With DFT-PBEsol, we obtain for trigonal Ge2ZnS2Te (P-3m1, no. 164) (constrained to the Ge2SnS2Te lattice) (remark: doubtful: the gap is so narrow that the bands may be crossed or inverted) a calculated Eg of 0.1 eV.